Simulation summary

At the r2SCAN+rVV10 level, a freestanding (011)-oriented HfO2 thin film 8 cation layers thick, cut from the ferroelectric orthorhombic Pca2_1 phase (1 O²⁻ relocated to the positive face from the negative face for every 74 Å², 1 by 2 surface cell, polar direction parallel to c) (remark: not checked against measurements) shows an out-of-plane distance between metal-ion layers 7 and 8, numbered from the positively poled face of 1.602 angstrom.
At the r2SCAN+rVV10 level, a free-standing (100) film of 8 cation layers cut from polar orthorhombic (Pca21) Hf0.5Zr0.5O2 (polar axis c, Hf and Zr in alternate planes, with 2 × (O replaced by 2 F) on each face per 26 Å² cell) (remark: not checked against measurements) shows an out-of-plane distance between metal-ion layers 7 and 8, numbered from the positively poled face of 2.653 angstrom.
According to r2SCAN+rVV10, a freestanding (001)-oriented ZrO2 thin film 8 cation layers thick, cut from the ferroelectric orthorhombic Pca2_1 phase (1 O²⁻ relocated to the positive face from the negative face for every 53 Å², 1 by 2 surface cell, polar direction parallel to c) (remark: not checked against measurements) has an out-of-plane distance between metal-ion layers 7 and 8, numbered from the positively poled face of 2.569 angstrom.